Calculated properties

We ran r²SCAN with half a core hole on an O atom (neighbours Ga at 1.87 Å (which has 4 O), In at 2.09 Å (5 O), In at 2.21 Å (5 O), In at 2.54 Å (4 O); 2.4 Å from the defect) at an O vacancy (charge 0; the missing O was bonded to 2 In and 1 Ga; nearest metals Ga at 1.9 Å, In at 1.9 Å, In at 2.4 Å, Zn at 3.3 Å and Zn at 3.4 Å) in amorphous InGaZnO4 of low density (4.75 g/cm³) (remark: such values missed their lab check; a learned potential made the glass; the structure isn't a minimum in HSE06) and found that its change in oxygen K-edge X-ray absorption onset energy from that of the same atom without the defect is -0.23 eV and its shift in the center of gravity of the O K-edge absorption relative to the same atom without the defect is -0.38 eV.